Calculated properties

| Formula | Symmetry | System | Theory | Average distance from each atom to its closest neighbor [Å] | Vertical distance between the film's topmost and bottommost nuclei [Å] | Minimum nearest-neighbour distance [Å] |
|---|---|---|---|---|---|---|
| (010) GeNi2Si surface | #26 | 5.6 Å film | DFT (PBEsol) | 2.262 | 4.179 | 2.220 |
| (001) CaSiSr surface | #62 | 13.5 Å film | DFT (PBEsol) | 3.032 | 12.09 | 2.951 |
| (010) M'-O4TaY surface | - | 11.1 Å film | DFT (PBE) | 1.972 | 10.12 | 1.856 |
| (110) CoNiPd2 surface | #25 | 6.4 Å film | DFT (PBEsol) | 2.473 | 4.393 | 2.427 |
| (110) D03 Fe3Ga surface | - | 6.0 Å film | DFT (PBEsol) | 2.443 | 4.351 | 2.404 |
| (10-10) C2HfTi surface | #166 | 3.6 Å film | DFT (PBEsol) | 2.087 | 2.333 | 2.032 |
| (110) tetragonal BaO2 surface | - | 16.0 Å film | r2SCAN meta-GGA | 1.889 | 13.36 | 1.492 |
| (010) HfO4Zr surface | #11 | 3.6 Å film | DFT (PBE) | 1.991 | 1.915 | 1.989 |